InGa2B2As5 [Imm2]
functional: r2SCAN
volume: 19.7 Å³/atom

ZrCdZn2 [F-43m]
functional: vdW-DF3-opt1
volume: 17.5 Å³/atom